Calculated properties

aqueous HCl etching of the Ge-O bond in a Ge(GeH₃)₂(OH)-OGeH₃ cluster modelling native germanium oxide, 3 further explicit waters, etchant at 1 mol/L, its parts already together, associative path / r2SCAN-D4/SMD//B3LYP-D4 (remark: this method missed its lab check) / effective activation Gibbs energy at 25 °C (maximum rise above the lowest preceding minimum, reactants included): 20.6 kJ/mol / lg(k/s⁻¹) per bond from Eyring theory at 25 °C and c(preassociated etchant) = 1 mol/L: 9.2
wet chemical oxidation of the Ge-Si bond in SiGe (cluster model Ge(OH)₂F-SiH₃) by HO₂⁻ in water, 3 further explicit waters, etchant at 1 mol/L, multistep oxidation / ωB97M-V/SMD//B3LYP-D4 (remark: this method missed its lab check; another path, with a much lower barrier, may be taken instead; ωB97M-V's barriers for Ge and SiGe are far above those from measured etch rates) / effective activation Gibbs energy at 25 °C (maximum rise above the lowest preceding minimum, reactants included): 39.5 kJ/mol / log10 of the Eyring rate constant per bond (s⁻¹) at 25 °C and 1 M etchant: 5.9
silicon nitride wet-etch step in which H2O cleaves the Si-N bond of the model cluster Si(NH₂)₃-NH₂ in aqueous solution, 6 further explicit waters, in pure water, an alternative to the lowest path found, associative path / r2SCAN-D4/SMD//B3LYP-D4 (remark: this method missed its lab check; ωB97M-V's Si-N barriers are far below those from measured etch rates) / effective activation Gibbs energy at 25 °C (maximum rise above the lowest preceding minimum, reactants included): 60.3 kJ/mol
breaking of the Si-N bond of the SiN_x model cluster Si(NH₂)₂(OH)-N(SiH₃)₂ by the H₃PO₄/H₃O⁺ pair in water, 3 further explicit waters, etchant at 1 mol/L, its parts already together, an alternative to the lowest path found, associative path / ωB97M-V/C-PCM//B3LYP-D4 (remark: this method missed its lab check; ωB97M-V's Si-N barriers are far below those from measured etch rates) / effective activation Gibbs energy at 25 °C (maximum rise above the lowest preceding minimum, reactants included): 42.8 kJ/mol